Computed values

BaSr4Ti5O15 (P4/mmm) by HSE06 → magnetic moment 0.00 μB per atom
CaGa10O16 (R3m) by r2SCAN → magnetic moment 0.00 μB per atom
CaRh₂Si (calcium rhodium silicide) (Pnma) by r2SCAN → magnetic moment 0.00 μB per atom
CaHgPb (P63/mmc) by PBEsol → magnetic moment 0.00 μB per atom
TiGeO₄ (Cmmm) by r2SCAN+rVV10 → magnetic moment 0.00 μB per atom
MnBe₂ intermetallic (P6₃/mmc) by r2SCAN → magnetic moment 0.00 μB per atom
NaP5 (Pnma) by r2SCAN+rVV10 → magnetic moment 0.00 μB per atom
ErNiAl intermetallic (P6̄2m) by r2SCAN (remark: 4f moments left out) → magnetic moment 0.00 μB per atom; vs measured: saturation moment per atom = 2.47 μB (Fe2P type, extrapolated from fields up to 20 kOe)
Ca₇NbSi₄O₁₇F (Pc) by r2SCAN → magnetic moment 0.00 μB per atom
Co₂Sn₃ intermetallic (C2/c) by r2SCAN → magnetic moment 0.00 μB per atom
Ba₃SeO₆ (C2/m) by r2SCAN → magnetic moment 0.00 μB per atom
FeGa intermetallic (P4/mmm) by r2SCAN → magnetic moment 0.00 μB per atom
LiCrTiO₄ (lithium chromium titanium oxide) (P4₃22) by r2SCAN → magnetic moment 0.00 μB per atom
Ba₂PbTeO₆ (C2/m) by HSE06 → magnetic moment 0.00 μB per atom
AcBiOTe₂ (P4/nmm) by optB86b-vdW → magnetic moment 0.00 μB per atom
Ca2PtN2 (I4/mmm) by r2SCAN → magnetic moment 0.00 μB per atom
Y2Fe3Al (R-3m) by r2SCAN → magnetic moment 0.00 μB per atom
K₂Ag₄S₃ (potassium silver sulfide) (C2/m) by r2SCAN → magnetic moment 0.00 μB per atom
Ca₃AuN (calcium gold nitride) (Pnma) by r2SCAN → magnetic moment 0.00 μB per atom
MgRuO₄ (magnesium ruthenium oxide) (Cmmm) by r2SCAN → magnetic moment 0.00 μB per atom
2H-TaSe₂ by vdW-DF3-opt2 → magnetic moment 0.00 μB per atom
Zr₃SnO₈ (zirconium tin oxide) (I4̄2m) by r2SCAN → magnetic moment 0.00 μB per atom
Ta₁₆W₁₁Os₅ intermetallic (Im3̄m) by r2SCAN → magnetic moment 0.00 μB per atom
LuNb₂B₄ (lutetium niobium boride) (Immm) by r2SCAN → magnetic moment 0.00 μB per atom